V_O near the a-SiO2/a-InGaZnO4 interface, 3-coordinated site (all In) in amorphous InGaZnO4, 1.2 Å away from interface 2 by hybrid DFT (HSE06) (remark: one site in one model; one charge is only metastable; the glass itself may hold the carrier; an unsure charge correction; this method missed its lab check) => Et − Ev (0/-1), a-InGaZnO4 3.51 eV, E_CBM(a-InGaZnO4) − ε(0/-1) -0.89 eV, Et − Ev (0/-1), a-SiO2 4.67 eV, E_CBM(a-SiO2) − ε(0/-1) 2.80 eV